Computed values

| crystal | case | functional | remark | core-level Co 2p3/2 binding-energy shift (relative to the substrate's own line) [eV] | initial-state part of the Co 2p3/2 shift (relative to the substrate's own line) [eV] | final-state (screening) part of the Co 2p3/2 shift (relative to the substrate's own line) [eV] |
|---|---|---|---|---|---|---|
| clean Co(0001) surface | surface Co atom (bonded to 9 Co, and to Al of the adsorbate; level with the adsorbate-free surface's top heavy atom) beside intact adsorbed AlMe2Cl, surface concentration Γ = 1.19 nm⁻² | r²SCAN ΔSCF on r²SCAN+rVV10 geometries | its lab check passed, but had no case like this; partly dissociated, with a bond stretched by over 18%; at best metastable, as a reacted form is lower; about the mean of a spin-split line | -0.03 | -0.09 | 0.06 |